[r2SCAN meta-GGA] orthorhombic-I ZrO2: calculated band gap = 4.3 eV [measured: ZrO2 (phase not stated): band gap 5.8 eV (indirect)]
[r2SCAN+U] Sr2MnO3Cl (space group P4/nmm): calculated band gap = 0.0 eV